Computed values

Calculations on a vacancy of Ge in zinc-blende SiGe [F-43m] (an ordered alloy, charge -2, spin 1, about D2d symmetry, nucleus: Ge with 4 Si at 2.40 to 2.41 Å, 6.26 Å from the atom with the most spin, mean of 8 alike) with PBEsol on HSE06 geometries (remark: a lower, rearranged state exists; the state is in doubt) yield a Voronoi spin population of the atom of 0.007 electrons.

With PBEsol on HSE06 geometries, we obtain for a pair made of a missing nitrogen atom and hydrogen in an interstitial position in β-silicon nitride (charge -3, spin 1/2, on the N site with 3 Si at a mean 1.74 Å, about Cs symmetry, nucleus: Si with 4 N at 1.71 to 1.75 Å, 5.01 Å from the atom with the most spin, mean of 2 alike) a Voronoi spin population of the atom of 0.016 electrons.

Calculations on an yttrium-on-silicon substitution in 4H-silicon carbide (4H polytype, charge 0, spin 1/2, on the quasi-cubic site of Si, about Cs symmetry, nucleus: Y with 5 C at 2.20 to 2.91 Å, part of the defect, 2.23 Å from the atom with the most spin) with HSE06 yield a Voronoi spin population of the atom of 0.085 electrons, a s-projected spin magnetization within the atom's PAW sphere of 0.001 electrons, a p-orbital spin population in the atom's PAW sphere of 0.074 electrons, an integrated d spin density inside the atomic PAW sphere of 0.108 electrons and an atomic f spin population ρ_f (PAW sphere) of 0.008 electrons.

With HSE06, we obtain for a carbon-on-oxygen substitution in orthorhombic hafnium dioxide (HfO₂) [Pca2₁] (charge +3, spin 1/2, on the O site with 4 Hf at a mean 2.18 Å, about C1 symmetry, nucleus: Hf with 7 O at 2.02 to 2.28 Å, 3.21 Å from the atom with the most spin) (remark: the electron may be partly the host's own) a Voronoi spin population of the atom of 0.011 electrons, a s-projected spin magnetization within the atom's PAW sphere of 0.001 electrons, a p-orbital spin population in the atom's PAW sphere of 0.001 electrons and an integrated d spin density inside the atomic PAW sphere of 0.009 electrons.

Calculations on a pair made of germanium on a lattice site and carbon in an interstitial position in silicon (Si) (charge -1, spin 1/2, about Cs symmetry, nucleus: Si with 4 Si at 2.36 to 2.43 Å, 5.72 Å from the atom with the most spin) with PBEsol on HSE06 geometries yield a Voronoi spin population of the atom of 0.034 electrons.

Calculations on chlorine on a lattice site in diamond (carbon) (charge -2, spin 1/2, about Cs symmetry, nucleus: C with 4 C at 1.53 to 1.59 Å, 4.56 Å from the atom with the most spin) with r2SCAN on HSE06 geometries yield a Voronoi spin population of the atom of 0.011 electrons.

With DD-PBE0 on HSE06 geometries, we obtain for B on Si's site next to N on O's site in α-quartz SiO2 [P3221] (charge 0, spin 1, about C1 symmetry, nucleus: Si with 3 O at 1.59 to 1.60 Å and 1 N at 1.78 Å, 1.78 Å from the atom with the most spin) (remark: the ground state is unsure; HSE06, which gave the structure, may spread the hole too far) a Voronoi spin population of the atom of 0.011 electrons.

With PBEsol on HSE06 geometries, we obtain for hydrogen in an interstitial position in rutile titania [P4₂/mnm] (charge 0, spin 1/2, about C1 symmetry, nucleus: Ti with 6 O at 1.90 to 2.01 Å, 3.56 Å from the atom with the most spin) a Voronoi spin population of the atom of 0.029 electrons.

Calculations on interstitial oxygen in cassiterite (stannic oxide) (charge +1, spin 1/2, about C1 symmetry, nucleus: Sn with 6 O at 1.96 to 2.11 Å, 2.11 Å from the atom with the most spin) with DD-PBE0 on HSE06 geometries yield a Voronoi spin population of the atom of 0.000 electrons.

Calculations on a fluorine-on-oxygen substitution in monoclinic HZO (HfZrO₄) [Pc] (polar orthorhombic phase, Hf and Zr in alternate (001) planes, charge 0, spin 1/2, on the O site with 1 Hf and 2 Zr at a mean 2.11 Å, about C1 symmetry, nucleus: Hf with 7 O at 2.06 to 2.23 Å, 3.38 Å from the atom with the most spin) with PBEsol on HSE06 geometries yield a Voronoi spin population of the atom of 0.024 electrons.